Calculated properties

According to r²SCAN with HSE06 band edges, F on the O site (FO) in Mg2Ti3O8 (P63mc, #186) (site 6c at 0.16 0.84 0.27, in the growth that favours it most) (remark: further charges may be stable) has a defect formation energy with EF halfway between the VBM and CBM of -1.37 eV.

According to DFT (r2SCAN), a (100) slab of chalcopyrite CaGeN2 (top layer N, then half a layer of N and Ca2Ge2, from the bulk band edges) has a VBM depth below vacuum of 4.92 eV.

At the DFT (r2SCAN) level, La on Hf's site next to Mg on Hf's site in monoclinic HfO2 (P21/c) shows a metastable E(-2/-3) - E_VBM of 1.19 eV.

At the DFT (r2SCAN) level, a (001) slab of La3Ga4Al2 (C2/m, #12) (top layer Ga, then La) shows an outward displacement of the outermost Ga atoms relative to the slab centre of -0.27 Å.

At the DFT (r2SCAN) level, a (110) slab of Co5Ni4 (I4/mmm, #139) (top layer CoNi2, then 3 Co) shows an outward displacement of the outermost Co atoms relative to the slab centre of -0.02 Å and an outward displacement of the outermost Ni atoms relative to the slab centre of -0.04 Å.

According to hybrid DFT (HSE06), the (10-11) surface of Ca3(PO4)2 (R-3m) (ending in half a plane of Ca over Ca and O, from the bulk band edges) has an EA of -1.21 eV.

At the DFT (r2SCAN) level, a random solid solution of AlRhO3 (R-3c, #167) shows a mean atomic volume of 9.6 A^3/atom.

At the r²SCAN+rVV10 with HSE06 band edges level, Li on the Hg site (LiHg) in HgZn3Se4 (Pmn21, #31) (in the growth that favours it most) shows an energy of formation for net charge 0 with the electron chemical potential at the VBM of 0.80 eV and an energy of formation for net charge -1 with the electron chemical potential at the VBM of 0.86 eV.

According to r²SCAN with HSE06 band edges, Pb on the Bi site (PbBi) in bismuth scandate (R3c, #161) has an emission FWHM at 300 K for electron capture in charge state 0 of 0.58 eV.

At the DFT (r2SCAN) level, a (10-10) slab of LiBeSb (P63mc, #186) (top layer half a layer of Li, then BeSb) shows a surface energy of 0.67 J m⁻².

According to r²SCAN with HSE06 band edges, Tb on Cu's site in Cu3NbSe2S2 (Cmm2) (site 4c at 0.25 0.25 0.48) (remark: further charges may be stable; 4f levels left out) has an E(+2/+1) - E_VBM of 0.90 eV, an E_CBM - E(+2/+1) of 1.42 eV, an E(+1/0) - E_VBM of 1.66 eV and an E_CBM - E(+1/0) of 0.66 eV.

According to hybrid DFT (HSE06), In on Cd's site in chalcopyrite CdSiAs2 (I-42d) (remark: further charges may be stable) has an E(+1/0) - E_VBM of 1.43 eV and an E_CBM - E(+1/0) of 0.00 eV.